Computed values

compound; symmetry; case; theory; result
ScGaAl2N4; P-42m; -4.5% uniaxial strain along [001]; AM05; "energy relative to the unstrained cell 7.867 meV/atom; uniaxial stress, positive in tension -4.281 GPa"
Mg2Si; Fm-3m; +2% biaxial strain in the (111) plane; r2SCAN; "energy relative to the unstrained cell 7.123 meV/atom; mean in-plane stress, positive in tension 2.604 GPa"